First-principles data

## CaHf2O6Sr (space group R3, rhombohedral)
r2SCAN results
mass per unit volume: 7.21 g/cc
decomposition energy ΔEd (compound minus competing phases): 21 meV per atom
atomization energy per atom: 7.00 eV atom⁻¹

## Ba4Se9Te3Zr4 (space group Pm, monoclinic)
r2SCAN+D3 results
mass per unit volume: 5.71 g/cc
decomposition energy ΔEd (compound minus competing phases): 8 meV per atom

## BaN4P2 (space group Ima2, orthorhombic)
r2SCAN results
mass per unit volume: 4.55 g/cc
atomization energy per atom: 5.04 eV atom⁻¹

## Eu2Pd6Cu (space group Fm-3m)
r2SCAN results
mass per unit volume: 10.10 g/cc
atomization energy per atom: 4.13 eV atom⁻¹
N(EF): 1.36 per eV per atom

## MnNa6S4 (space group P6_3mc, hexagonal)
r2SCAN results
mass per unit volume: 2.22 g/cc
decomposition energy ΔEd (compound minus competing phases): -2 meV per atom
atomization energy per atom: 3.23 eV atom⁻¹

## GaCH3Cl2 (space group C2/m, monoclinic)
r2SCAN+D4 results
mass per unit volume: 2.23 g/cc

## F4K2V (space group I4/mmm, tetragonal)
r2SCAN+U results
mass per unit volume: 3.06 g/cc
decomposition energy ΔEd (compound minus competing phases): -2 meV per atom

## BeRuSi (space group I4mm, tetragonal)
PBE results
mass per unit volume: 6.77 g/cc
decomposition energy ΔEd (compound minus competing phases): 55 meV per atom
atomization energy per atom: 5.58 eV atom⁻¹
N(EF): 0.02 per eV per atom

## ZrV2Ga4 (space group I4/mmm)
r2SCAN results
mass per unit volume: 7.34 g/cc
N(EF): 0.28 per eV per atom

## Mg2Pt (space group P-62m)
r2SCAN results
mass per unit volume: 7.47 g/cc
atomization energy per atom: 3.74 eV atom⁻¹
N(EF): 0.266 per eV per atom

## Nb2O11Tm4 (space group Cm, monoclinic)
PBE results
mass per unit volume: 8.12 g/cc
decomposition energy ΔEd (compound minus competing phases): 39 meV per atom

## AcMoBO6 (space group P1)
r2SCAN+rVV10 results
mass per unit volume: 5.91 g/cc
atomization energy per atom: 6.58 eV atom⁻¹

## B5PS2Se2 (space group P3m1, trigonal)
r2SCAN results
mass per unit volume: 3.43 g/cc
decomposition energy ΔEd (compound minus competing phases): 52 meV per atom
atomization energy per atom: 4.85 eV atom⁻¹

## Be3CoPd2 (space group P4/mmm, tetragonal)
r2SCAN results
mass per unit volume: 8.08 g/cc
atomization energy per atom: 4.50 eV atom⁻¹
N(EF): 0.247 per eV per atom

## Na2O6OsV (space group P2_1/c, monoclinic)
r2SCAN results
mass per unit volume: 6.06 g/cc
atomization energy per atom: 5.13 eV atom⁻¹
N(EF): 0.109 per eV per atom

## B4IrRh4 (space group P6_3/mmc, hexagonal)
r2SCAN results
mass per unit volume: 11.02 g/cc
decomposition energy ΔEd (compound minus competing phases): 16 meV per atom
atomization energy per atom: 6.33 eV atom⁻¹
N(EF): 0.46 per eV per atom

## cation-ordered wurtzite N4WZn3
PBE results
mass per unit volume: 7.22 g/cc
decomposition energy ΔEd (compound minus competing phases): -100 meV per atom
atomization energy per atom: 4.35 eV atom⁻¹

## Al4Ni2Sc3 (space group P-6, hexagonal)
r2SCAN results
mass per unit volume: 4.01 g/cc
atomization energy per atom: 4.60 eV atom⁻¹
N(EF): 0.30 per eV per atom

## CaFNa3O8S2 (space group Fmm2, orthorhombic)
PBEsol results
mass per unit volume: 2.69 g/cc

## F2Fe2OSe2Sr2 (space group I4/mmm, tetragonal)
r2SCAN results
mass per unit volume: 5.34 g/cc

## Lu4O11P2 (space group P1, triclinic)
PBE results
mass per unit volume: 7.71 g/cc
decomposition energy ΔEd (compound minus competing phases): 156 meV per atom
atomization energy per atom: 6.38 eV atom⁻¹

## Au2CsLiTe2 (space group Cccm, orthorhombic)
r2SCAN+rVV10 results
mass per unit volume: 6.99 g/cc
decomposition energy ΔEd (compound minus competing phases): 24 meV per atom

## Pb2MgF6 (space group P-31m)
r2SCAN results
mass per unit volume: 6.49 g/cc
decomposition energy ΔEd (compound minus competing phases): 156 meV per atom
atomization energy per atom: 4.23 eV atom⁻¹

## Cu2O4W (space group I4_1/a, tetragonal)
r2SCAN results
mass per unit volume: 4.22 g/cc
decomposition energy ΔEd (compound minus competing phases): 176 meV per atom
atomization energy per atom: 5.24 eV atom⁻¹